Computed values

LDA gives the (010) surface of brookite (TiO2) (film 13.8 angstroms in thickness) an electron affinity of 5.9 eV. Measurements on TiO2 (phase not stated) find an electron affinity of 4 eV.